| formula | symmetry | functional | result |
|---|---|---|---|
| orthorhombic Li₃Nb₂VO₆ | Cmcm | r2SCANh | calculated direct gap Eg^dir 1.88 eV; calculated density 5.44 g/cm3; ΔE vs. competing phases 33 meV atom⁻¹ |
| tetragonal Si₁₃Se₂ | P-4m2 | hybrid DFT (HSE06) | calculated direct gap Eg^dir 0.80 eV; calculated band gap including spin-orbit coupling 0.79 eV |
| trigonal BaSc₂Hf₄Se₁₂ | P-31m | hybrid DFT (HSE06) | calculated direct gap Eg^dir 2.47 eV; calculated band gap including spin-orbit coupling 1.44 eV |
| orthorhombic Ba₂HfTe₄ | Pbam | hybrid DFT (HSE06) | calculated direct gap Eg^dir 1.05 eV; calculated band gap including spin-orbit coupling 0.83 eV |
| rhombohedral B₆TeO₁₂ | R-3 | hybrid DFT (HSE06) | calculated direct gap Eg^dir 6.11 eV; calculated band gap including spin-orbit coupling 6.12 eV |
| PbS2 | I4/mcm | hybrid DFT (HSE06) | calculated direct gap Eg^dir 1.41 eV; calculated density 6.33 g/cm3; ΔE vs. competing phases 60 meV atom⁻¹ |
| triclinic Ca₂Y₂HfSi₃O₁₃ | P-1 | hybrid DFT (HSE06) | calculated direct gap Eg^dir 6.70 eV |
| CaMg5N4 | P63/mmc | hybrid DFT (HSE06) | calculated direct gap Eg^dir 1.01 eV |
| monoclinic Li₃Cu₂AlSi₂S₈ | P2₁ | hybrid DFT (HSE06) | calculated direct gap Eg^dir 2.27 eV; calculated density 2.65 g/cm3; ΔE vs. competing phases 40 meV atom⁻¹ |
| tetragonal La₂ZnO₄ | I4/mmm | hybrid DFT (HSE06) | calculated direct gap Eg^dir 2.96 eV; calculated density 6.62 g/cm3 |
| orthorhombic Li₂B₅C₂N₃ | C222₁ | hybrid DFT (HSE06) | calculated direct gap Eg^dir 3.02 eV |
| ZnB2O4 | Pc | hybrid DFT (HSE06) | calculated direct gap Eg^dir 7.14 eV |
| LiSrLa3ZnSb2O12 | P1 | hybrid DFT (HSE06) | calculated direct gap Eg^dir 5.19 eV; calculated band gap including spin-orbit coupling 5.14 eV |
| rhombohedral B₆PoO₁₂ | R-3 | hybrid DFT (HSE06) | calculated direct gap Eg^dir 3.17 eV; calculated band gap including spin-orbit coupling 2.98 eV |
| trigonal Cu₂HgTeI₂ | P3₁ | hybrid DFT (HSE06) | calculated direct gap Eg^dir 1.83 eV |
| hexagonal P₃O₆N | P-62c | hybrid DFT (HSE06) | calculated direct gap Eg^dir 6.27 eV |